Simulation summary

r2SCAN meta-GGA run on Cr6C5N (P-62m) finished: volumetric mass density = 6.58 g cm⁻³, formation energy ΔE_cp relative to the most competing phases = 95 meV/atom, atomisation energy per atom = 5.37 eV per atom, N(E_F) = 0.22 per eV per atom
r2SCAN meta-GGA run on MgNa2O2 (Immm) finished: volumetric mass density = 2.44 g cm⁻³, formation energy ΔE_cp relative to the most competing phases = 170 meV/atom, atomisation energy per atom = 3.74 eV per atom
r2SCAN meta-GGA run on scheelite-type BaMoO4 (I41/a) finished: volumetric mass density = 4.91 g cm⁻³, formation energy ΔE_cp relative to the most competing phases = -116 meV/atom, atomisation energy per atom = 5.93 eV per atom [lab value: density = 4.975 g/cm³ (298 K)]
r2SCAN meta-GGA run on La31CaO32Se8S16 (Pmm2) finished: volumetric mass density = 5.52 g cm⁻³, formation energy ΔE_cp relative to the most competing phases = 19 meV/atom, atomisation energy per atom = 6.32 eV per atom
r2SCAN meta-GGA run on Hf5InLa3Se3S10 (C2/m) finished: volumetric mass density = 6.13 g cm⁻³, formation energy ΔE_cp relative to the most competing phases = 13 meV/atom, atomisation energy per atom = 5.69 eV per atom, N(E_F) = 0.26 per eV per atom
r2SCAN meta-GGA run on Cu4CaS3 (R-3m) finished: volumetric mass density = 5.08 g cm⁻³, formation energy ΔE_cp relative to the most competing phases = 48 meV/atom, atomisation energy per atom = 4.04 eV per atom
r2SCAN meta-GGA run on Ta4Ru2Rh7Pt7 (P4/mmm) finished: volumetric mass density = 16.90 g cm⁻³, formation energy ΔE_cp relative to the most competing phases = 50 meV/atom, atomisation energy per atom = 6.67 eV per atom, N(E_F) = 0.71 per eV per atom
r2SCAN+rVV10 run on ScNiBa3GeO4 (P4/nmm) finished: volumetric mass density = 5.87 g cm⁻³, formation energy ΔE_cp relative to the most competing phases = 12 meV/atom, atomisation energy per atom = 5.69 eV per atom, N(E_F) = 0.12 per eV per atom
r2SCAN meta-GGA run on BiBa3N (Pm-3m) finished: volumetric mass density = 6.17 g cm⁻³, formation energy ΔE_cp relative to the most competing phases = 61 meV/atom, atomisation energy per atom = 3.61 eV per atom
r2SCAN meta-GGA run on BiSn4Ga (R-3m), spin-paired calculation finished: volumetric mass density = 6.18 g cm⁻³, N(E_F) = 0.38 per eV per atom
r2SCAN meta-GGA run on Mn7Si12 (I4122) finished: volumetric mass density = 5.36 g cm⁻³, formation energy ΔE_cp relative to the most competing phases = 32 meV/atom, atomisation energy per atom = 4.37 eV per atom
r2SCAN+rVV10 run on Th2FrAs3 (P-6m2) finished: volumetric mass density = 7.56 g cm⁻³, formation energy ΔE_cp relative to the most competing phases = 75 meV/atom
r2SCAN meta-GGA run on WNb11B12O (Pm), spin-paired calculation finished: volumetric mass density = 7.98 g cm⁻³, atomisation energy per atom = 6.98 eV per atom, N(E_F) = 0.29 per eV per atom
r2SCAN meta-GGA run on Sn2B2O7 (C2/m) finished: volumetric mass density = 5.71 g cm⁻³, formation energy ΔE_cp relative to the most competing phases = 100 meV/atom, atomisation energy per atom = 5.60 eV per atom
r2SCAN meta-GGA run on Ga2Pt3Si4 (Imm2) finished: volumetric mass density = 9.47 g cm⁻³, formation energy ΔE_cp relative to the most competing phases = -1 meV/atom, atomisation energy per atom = 5.14 eV per atom, N(E_F) = 0.20 per eV per atom
r2SCAN meta-GGA run on WYO4 (P2/c) finished: volumetric mass density = 7.66 g cm⁻³, formation energy ΔE_cp relative to the most competing phases = 65 meV/atom, atomisation energy per atom = 6.86 eV per atom
r2SCAN meta-GGA run on TbCeSe3 (Pnma) finished: volumetric mass density = 6.84 g cm⁻³, formation energy ΔE_cp relative to the most competing phases = -4 meV/atom
DFT (PBEsol) run on Al3NiHf2 (R-3m) finished: volumetric mass density = 8.65 g cm⁻³, formation energy ΔE_cp relative to the most competing phases = 19 meV/atom, N(E_F) = 0.77 per eV per atom
r2SCAN meta-GGA run on Ti8ScNi4Mg3O24 (R3) finished: volumetric mass density = 4.54 g cm⁻³, formation energy ΔE_cp relative to the most competing phases = 24 meV/atom, atomisation energy per atom = 6.23 eV per atom, N(E_F) = 0.28 per eV per atom
r2SCAN+rVV10 run on SnIn4Mg4AgTe12 (C2) finished: volumetric mass density = 4.97 g cm⁻³, atomisation energy per atom = 3.02 eV per atom, N(E_F) = 0.192 per eV per atom
r2SCAN+U+rVV10 run on CuGeO3 (C2/m) finished: volumetric mass density = 4.97 g cm⁻³, formation energy ΔE_cp relative to the most competing phases = 63 meV/atom [lab value: CuGeO3 (Pmma): density = 5.1 g/cm³ (300 K)]
r2SCAN+rVV10 run on Cd21PbLi2Se24 (R3) finished: volumetric mass density = 5.50 g cm⁻³, formation energy ΔE_cp relative to the most competing phases = 32 meV/atom, atomisation energy per atom = 2.79 eV per atom
r2SCAN meta-GGA run on CaIr2O6 (P-31m) finished: volumetric mass density = 7.46 g cm⁻³, formation energy ΔE_cp relative to the most competing phases = 15 meV/atom, atomisation energy per atom = 5.11 eV per atom
r2SCAN meta-GGA run on Y3Al2B3O12 (Ia-3d) finished: volumetric mass density = 4.88 g cm⁻³, formation energy ΔE_cp relative to the most competing phases = 142 meV/atom, atomisation energy per atom = 6.83 eV per atom
r2SCAN+rVV10 run on Ni2Cs4Te5S (C2) finished: volumetric mass density = 4.75 g cm⁻³, formation energy ΔE_cp relative to the most competing phases = 94 meV/atom, atomisation energy per atom = 3.15 eV per atom
r2SCAN meta-GGA run on NiMoB (Pnma) finished: volumetric mass density = 8.98 g cm⁻³, formation energy ΔE_cp relative to the most competing phases = 15 meV/atom, atomisation energy per atom = 5.90 eV per atom, N(E_F) = 0.59 per eV per atom
r2SCAN+rVV10 run on CaTe2 (Pnnm) finished: volumetric mass density = 4.49 g cm⁻³, formation energy ΔE_cp relative to the most competing phases = 129 meV/atom, atomisation energy per atom = 3.56 eV per atom
r2SCAN meta-GGA run on Al4Rh5Mo31 (P4/mmm) finished: volumetric mass density = 9.83 g cm⁻³, formation energy ΔE_cp relative to the most competing phases = 45 meV/atom, atomisation energy per atom = 5.60 eV per atom, N(E_F) = 0.59 per eV per atom
r2SCAN+D4 run on Mo6HfS14Br6Cl6 (R-3m) finished: volumetric mass density = 3.72 g cm⁻³, formation energy ΔE_cp relative to the most competing phases = -6 meV/atom
r2SCAN meta-GGA run on Mn2AsTe (P-6m2) finished: volumetric mass density = 6.22 g cm⁻³, formation energy ΔE_cp relative to the most competing phases = 124 meV/atom, atomisation energy per atom = 3.30 eV per atom, N(E_F) = 0.41 per eV per atom
r2SCAN meta-GGA run on Ti23CrO48 (P1) finished: volumetric mass density = 3.74 g cm⁻³, formation energy ΔE_cp relative to the most competing phases = 12 meV/atom, atomisation energy per atom = 6.71 eV per atom
r2SCAN+rVV10 run on SnMg2Se4 (P4122) finished: volumetric mass density = 4.62 g cm⁻³, formation energy ΔE_cp relative to the most competing phases = 33 meV/atom, atomisation energy per atom = 3.54 eV per atom